Within HSE06+D3(BJ), trigonal In3Ga5Se5S3 (space group P3m1) (+0.75% biaxial strain in the (0001) plane) is found to have an average volume per atom of 24.4 Å³ per atom.

Within GGA-PBEsol, orthorhombic In4GaP4Sb (space group Imm2) (at 3 GPa) (remark: without LO-TO splitting) is found to have a highest phonon wavenumber at q = 0 (without LO–TO splitting) of 341 1/cm.

Within GGA-PBEsol, Na2HgSe2 (space group I4/mmm) (-0.8% biaxial strain in the (001) plane) is found to have a ⟨ε∞⟩ of 4.686 and a directionally averaged long-wavelength refractive index of 2.165.

tetragonal copper zinc chloride (Cu2ZnCl4) (space group P-42m) was studied in r²SCAN, where its ΔEf equals -0.91 eV/atom.

NaLiCd3O4 (space group Cm) was studied in DFT-LDA (remark: doubtful), where its hole effective mass mh* harmonically averaged over directions equals 0.581 m_0.

orthorhombic sulfuryl chloride (space group Fdd2) (at 4 GPa) was studied in HSE06+D3 (remark: doubtful: it relaxed to a cell whose proportions differ from the given one's by over 8%), where its theoretical lowest direct band-gap energy E_dir equals 5.928 eV.

orthorhombic MgAu2SiSe4 (space group Pmn21) was studied in r2SCAN+rVV10+SOC, where its average volume per atom equals 24.1 Å³ per atom.

Within PET-OMat-S (machine-learned potential), trigonal strontium beryllium phosphide (SrBe2P2) (space group P-3m1) is found to have an average volume per atom of 17.5 Å³ per atom.

KY2NbO6 (space group C2/m) was studied in HSE, where its theoretical lowest direct band-gap energy E_dir equals 5.375 eV.

monoclinic Ba4Cd2Sb3P (space group Cm) (on the lattice of Ba4Zn2Sb3P) was studied in GGA-PBEsol, where its lowest optical-branch frequency at the BZ center (negative for an imaginary mode) equals 45.71 1/cm.

Within rVV10, trigonal hafnium platinum sulfide (HfPt3S8) (space group P-3m1) is found to have an average volume per atom of 20.1 Å³ per atom.

Within r²SCAN, cubic copper gold iodide (Cu3AuI4) (space group P-43m) is found to have a hole effective mass mh* harmonically averaged over directions of 0.409 m_0 and an E_mix (ref. CuI and AuI, both F-43m) of 5.762 meV per atom.

Within GGA-PBEsol, hexagonal barium mercury gold arsenide (Ba2HgAuAs2) (space group P-6m2) is found to have a K0 of 49 GPa.

Within GGA-PBEsol, triclinic GaPS2Se2 (space group P1) is found to have a theoretical lowest direct band-gap energy E_dir of 2.174 eV.

cubic barium platinum nitride (Ba3PtN) (space group Pm-3m) was studied in vdW-DF2, where its average volume per atom equals 33.8 Å³ per atom.

Within SCAN, orthorhombic gallium aluminum antimonide (Ga4AlSb5) (space group Imm2) (remark: doubtful: it includes the strain energy of another functional's geometry) is found to have a ΔEf of -0.16 eV/atom.

tetragonal tantalum gallium phosphide (TaGaP) (space group P4/nmm) was studied in PET-MAD-S 1.6 (machine-learned potential), where its average volume per atom equals 15.9 Å³ per atom.

Within r²SCAN, LiCuHgSnS4 (space group I-4) is found to have a ρ of 4.878 g/cm^3, a mean NN distance of 2.366 Å, a unit cell dimension a of 5.658 Å, a unit-cell edge length c of 11.02 Å and an average nearest-neighbor distance at the 4-coordinate Li site of 2.427 Å.

Within r2SCAN+D3(BJ), triclinic Al2Cl2IBr3 (space group P1) is found to have a hole effective mass mh* harmonically averaged over directions of 1.320 m_0, an ω_max(Γ) of the simulation cell of 396.1 1/cm and an E_mix (ref. AlClBr2 and AlClI2, both P1) of 5.871 meV per atom.

tetragonal SnGe2SiO8 (space group P-4) was studied in r2SCAN+D3(BJ)-ATM, where its average volume per atom equals 16.4 Å³ per atom.

Within HSE, monoclinic Pd-Au-Zn compound PdAuZn (space group Cm) is found to have a Debye temperature (elastic) of 249.1 K.

Within r²SCAN, marcasite iron ditelluride (space group Pnnm) (at 4.5 GPa) is found to have a longest Te–X distance (X = first-shell neighbor) of 2.531 Å and a dilatation ΔV/V of -4.092 %.

cubic Sc-Al-Ga compound Sc2AlGa (space group Fm-3m) was studied in r²SCAN, where its lowest optical-branch frequency at the BZ center (negative for an imaginary mode) equals 183.8 1/cm.

Within r2SCAN+D3(BJ)-ATM, monoclinic Cs-K-Au-Bi compound CsK3Au2Bi2 (space group Pm) (remark: doubtful) is found to have a ⟨ε∞⟩ of 7.698 and a directionally averaged long-wavelength refractive index of 2.775.

Within BEEF-vdW, tetragonal strontium magnesium arsenide (SrMg2As2) (space group I4/mmm) (remark: without LO-TO splitting) is found to have a highest phonon wavenumber at q = 0 (without LO–TO splitting) of 306 1/cm.

Within HSE, trigonal lithium strontium zinc fluoride (LiSrZnF6) (space group P312) (+0.75% biaxial strain in the (0001) plane) is found to have a theoretical bandgap of 0.00 eV.

CsYIn2Br5Cl (space group P1) was studied in HSE (remark: doubtful), where its electron effective mass m* equals 1.10 m_0.

Within GGA-PBEsol, orthorhombic HfSn2GeO8 (space group Cmm2) is found to have a theoretical bandgap of 1.78 eV.

trigonal CsGeP (space group P3m1) was studied in LDA (VWN), where its theoretical lowest direct band-gap energy E_dir equals 0.542 eV.

Within r²SCAN, tetragonal lithium magnesium thallium fluoride (LiMgTlF4) (space group I4mm) is found to have a ΔEf of -2.95 eV/atom.

Within r2SCAN+D3(BJ), RbKPb2Sb2 (space group P4mm) is found to have an electronic density of states near the Fermi level (within about 0.2 eV) of 0.283 states/eV per atom.

Within GGA-PBEsol, tetragonal magnesium mercury tin arsenide (MgHgSn2As4) (space group I-4) is found to have a lowest optical-branch frequency at the BZ center (negative for an imaginary mode) of 34.14 1/cm, a mean phonon thermal conductivity κph at a temperature of 300 K of 2.356 W/(m·K), a lattice thermal conductivity perpendicular to the c axis at 300 K of 2.510 W/(m·K) and an isotropic average of the lattice thermal conductivity tensor at 300 K in the absence of isotopic disorder of 2.372 W/(m·K).